Calculations on the reaction Mg-O + HF → Mg-F + H-O of one molecule with one Mg-O bond in amorphous MgSiO3 (at one 2.02 Å bond picked for a low product, with the attacked Mg bonded to 5 O, and the leaving O to 1 Si and 2 Mg at angles of 91° and 137° to the bond, before the molecule comes) with r2SCAN+rVV10 (remark: a learned potential made the glass) yield a Bader effective charge of the Mg being attacked of 1.72 e and a q$_{Bader}$(leaving O) of -1.63 e.
With harmonic transition-state theory on rev-vdW-DF2, we obtain for the reaction cyclo[CH2CH2CH2CHCHCH]* → chd* + H* on Mo(321) (chd: 1,3-cyclohexadiene) (remark: this method missed its lab check on barriers) a base-10 logarithm of the forward reaction rate constant in s⁻¹ at 200 °C of 10.2, a base-10 logarithm of the forward reaction rate constant in s⁻¹ at 300 °C of 10.7, a base-10 logarithm of the forward reaction rate constant in s⁻¹ at 400 °C of 11.1 and a base-10 logarithm of the per-site reverse rate constant in s⁻¹ at 300 °C and unit coverages of 4.9.